Calculated properties

Within PET-OMAD-S (machine-learned potential), IrPd (P-6m2, hexagonal) is found to have a V/N of 14.3 A^3/atom.
BaAgZn$_{2}$Ga (Imm2, orthorhombic) (at 2 GPa) was studied in HSEsol+SOC, where its V/N equals 21.5 A^3/atom.